Computed values

amorphous ternary oxide containing indium and zinc in a mole ratio of 1 to 2, O atom (bonded to 1 In and 3 Zn; 2.85 Å from the defect) at an O vacancy (charge 0; the missing O was bonded to 2 In and 1 Zn; nearest metals Zn at 1.6 Å, In at 1.7 Å, In at 1.8 Å, In at 3.3 Å and Zn at 3.6 Å) by DFT (r2SCAN) (remark: such values missed their lab check; a learned potential made the glass) → ¹⁷O quadrupole coupling C_Q (eQV_zz/h) -1.25 MHz, asymmetry parameter of the nuclear quadrupole interaction 0.80